Computed values

1. InSb (F-43m) with Si on 6.25% of the In sites (9.0×10²⁰ cm⁻³), periodic array of neutral dopants, at the undoped r2SCAN+rVV10 lattice, site symmetry -43m: DFT-r2SCAN (remark: not checked against measurements) average distance from Si to its nearest neighbors 2.659 Å, magnitude of the Si off-centring from the lattice site 0.00 Å, mean undoped-host bond length at the substitution site 2.824 Å
2. heavily silicon-doped BAs (F-43m, 1.1×10²¹ dopant atoms/cm³ on 3.12% of the arsenic sites), neutral impurities periodically arranged on sites of -43m symmetry, cell dimensions from r2SCAN for the undoped crystal: DFT-r2SCAN (remark: not checked against measurements) average distance from Si to its nearest neighbors 2.036 Å, magnitude of the Si off-centring from the lattice site 0.00 Å, mean undoped-host bond length at the substitution site 2.072 Å